| Formula | Symmetry | Method | Remark | Result |
|---|---|---|---|---|
| Ir-Ru compound Ir3Ru | Imm2 | r²SCAN | - | mean separation ⟨d⟩ between iridium and its 12 closest neighbors 2.709 Å |
| FeIrRh3 | Cm | r²SCAN | not the ground state | mean separation ⟨d⟩ between iridium and its 12 closest neighbors 2.679 Å; mean separation ⟨d⟩ between rhodium and its 12 closest neighbors 2.682 Å |